Crystal & Symmetry & Theory & Average electron effective mass [m0] \\
\hline
C$_{6}$H$_{3}$Cl$_{3}$ & C2/c, #15 & r²SCAN+D3(BJ) & 3.62 \\